First-principles data

At the HSE06 ΔSCF on r²SCAN geometries level, Si on Y's site next to a vacancy of O in cubic Y2O3 in Ia-3 (charge +1, on the Y site with 6 O at 2.25 to 2.33 Å, atom: Y with 5 O at 2.20 to 2.29 Å, 2.4 Å from the defect) (remark: such values missed their lab check, which had only other elements) shows an Y 3d XPS chemical shift vs. the equivalent site in the defect-free crystal of 0.40 eV and a ΔE_B(Y 3d) relative to the perfect-crystal Y site average of 0.38 eV.